low-density amorphous InGaZnO4 (5.24 g/cm³), O atom (bonded to 1 In, 1 Ga and 1 Zn; 3.80 Å from the defect) at an O vacancy holding two H (charge +2; as one H on metal and a hydroxyl; the missing O was bonded to 2 In and 2 Zn; nearest metals Zn at 1.9 Å, Zn at 2.0 Å, In at 2.3 Å, In at 2.7 Å and Ga at 3.5 Å) by DFT (r2SCAN) (remark: not checked against measurements; a learned potential made the glass; without the cell's charged background, about 0.2 eV higher per unit of positive charge; with the core hole its sign may differ) -> initial-state O 1s binding-energy shift (relative to its element's mean in the defect-free film) 0.03 eV, initial-state O 1s binding-energy shift (relative to the same atom without the defect) 0.00 eV